Q: What does r2SCAN give for tetragonal In₂RhNi₂Sc₅ in P4/mbm, tetragonal?
A: The Drude plasma frequency is 2.82 eV, the root-mean-square Fermi velocity is 3.12 ×10⁵ m/s, the figure of merit ρ0λ is 21.2 ×10⁻¹⁶ Ω m², the minimum plasma frequency is 2.51 eV, the plasma frequency along the direction where it is highest is 3.37 eV and the ρ0λ along the best axis is 17.0 ×10⁻¹⁶ Ω m².

Task: estimate the r²SCAN+rVV10 result for Nb3WSe8 in Cm.
Answer: worst-axis resistivity scaling figure of merit ρ0 × λ 334 ×10⁻¹⁶ Ω m² and spin polarisation of the current 100 %

Q: What does r2SCAN give for ScPtAs in P-62m?
A: The reflectivity at 450 nm is 47 %, the reflectivity at 550 nm is 50 %, the reflectivity at 633 nm is 48 % and the reflectivity at 650 nm is 48 %.

Q: What does r2SCAN give for Np3CmO8 in R-3m?
A: The Np–O nearest-neighbor distance is 2.16 Å and the shortest Cm–O bond length is 2.42 Å.

Task: estimate the r2SCAN result for orthorhombic PuPaCa₂O₈ in Cmmm, orthorhombic.
Answer: Pu–O nearest-neighbor distance 1.89 Å, Pa–O nearest-neighbor distance 2.00 Å and Ca–O nearest-neighbor distance 2.30 Å

Task: estimate the r2SCAN result for orthorhombic Cu₅Sr₂Si₃ in Ibam, orthorhombic.
Answer: reflectivity at 450 nm 44 %, reflectivity at 550 nm 60 %, reflectivity at 633 nm 62 % and reflectivity at 650 nm 63 %

Q: What does r2SCAN give for Ba3RuO6 in C2/m?
A: The density of states at the Fermi energy is 0.48 per eV per atom.

Q: What does r²SCAN+rVV10 give for tetragonal In₂CuLiTe₄ in I-4, tetragonal?
A: The m*_DOS (electrons) is 0.13 m₀, the Nc at 300 K is 1.2e+18 cm^-3, the energy of the next conduction band above the lowest one is 0.77 eV, the effective mass of holes is 0.64 m₀, the hole DOS mass mdh is 1.9 m₀ and the effective density of states in the valence band at 300 K is 6.7e+19 cm^-3.